Computed values

We ran DFT-r2SCAN on Si$_{2}$CSn (Fmm2, no. 42) ((001) plane strained biaxially by +1.2%) and found that its maximum first-shell Si–neighbour separation r$_{max}$ is 1.926 Å and its ε$_{⊥}$ (normal to the (001) plane) is -0.739 %.
When Tl$_{2}$SiSe$_{3}$ (P-1, no. 2) ((001) plane strained biaxially by -0.8%) is calculated with DFT-HSE06, the maximum first-shell Si–neighbour separation r$_{max}$ is 2.321 Å and the ε$_{⊥}$ (normal to the (001) plane) is 0.449 %.
We ran DFT-r2SCAN on orthorhombic bismuth metasilicate (Cmc2$_{1}$, no. 36) (-3% [100] uniaxial strain) and found that its maximum first-shell Si–neighbour separation r$_{max}$ is 1.668 Å and its average transverse strain is 0.781 %.
We ran DFT-r2SCAN on silica (SiO$_{2}$) (P2$_{1}$/c, no. 14) ((001) plane strained biaxially by -2.4%) and found that its maximum first-shell Si–neighbour separation r$_{max}$ is 1.615 Å.
We ran DFT-r2SCAN on cobalt monosilicide (CoSi) (Immm, no. 71) and found that its maximum first-shell Si–neighbour separation r$_{max}$ is 2.467 Å.
When RbSiH$_{2}$ (C2, no. 5) ((100) plane strained biaxially by -1%) is calculated with DFT-r2SCAN, the maximum first-shell Si–neighbour separation r$_{max}$ is 1.542 Å and the ε$_{⊥}$ (normal to the (100) plane) is 0.863 %.
We ran DFT-r2SCAN on thortveitite (Sc2Si2O7) (C2/m) (+1% uniaxial strain along [001]) and found that its maximum first-shell Si–neighbour separation r$_{max}$ is 1.635 Å and its average transverse strain is -0.332 %.
We ran DFT-r2SCAN on MnP-type nickel monosilicide ((001) plane strained biaxially by +4.5%) and found that its maximum first-shell Si–neighbour separation r$_{max}$ is 2.769 Å and its ε$_{⊥}$ (normal to the (001) plane) is -4.307 %.
We ran DFT-r2SCAN on CrB-type yttrium monosilicide (+0.8% [100] uniaxial strain) and found that its maximum first-shell Si–neighbour separation r$_{max}$ is 2.494 Å and its average transverse strain is -0.190 %.
We ran DFT-HSE06 on Cu2CdSiSe4 (Pmn21) (-1% uniaxial strain along [100]) and found that its maximum first-shell Si–neighbour separation r$_{max}$ is 2.295 Å and its average transverse strain is 0.315 %.
We ran DFT-r2SCAN on C49-titanium disilicide (+1.5% [001] uniaxial strain) and found that its maximum first-shell Si–neighbour separation r$_{max}$ is 3.166 Å and its average transverse strain is -0.363 %.
We ran DFT-r2SCAN on ordered Ge$_{0.625}$Si$_{0.375}$ (Pm, no. 6) ((001) plane strained biaxially by +3.6%) and found that its maximum first-shell Si–neighbour separation r$_{max}$ is 2.494 Å and its ε$_{⊥}$ (normal to the (001) plane) is -1.249 %.
We ran DFT-r2SCAN on AlCoSi (P2$_{1}$/m, no. 11) (at p = 9 GPa) and found that its maximum first-shell Si–neighbour separation r$_{max}$ is 2.797 Å and its volume change is -5.163 %.
We ran DFT-r2SCAN on Si3C2 (Cm) (+0.8% biaxial strain in the (001) plane) and found that its maximum first-shell Si–neighbour separation r$_{max}$ is 2.355 Å and its ε$_{⊥}$ (normal to the (001) plane) is -0.572 %.
When RuZr$_{2}$Si$_{2}$ (Immm, no. 71) (+1% [001] uniaxial strain) is calculated with DFT-r2SCAN, the maximum first-shell Si–neighbour separation r$_{max}$ is 2.409 Å and the average transverse strain is -0.192 %.
We ran DFT-PBEsol on ordered Au$_{2}$Sn$_{0.5}$Si$_{0.5}$Bi$_{2}$ (Pm, no. 6) ((001) plane strained biaxially by -0.75%) and found that its maximum first-shell Si–neighbour separation r$_{max}$ is 2.492 Å and its ε$_{⊥}$ (normal to the (001) plane) is 1.089 %.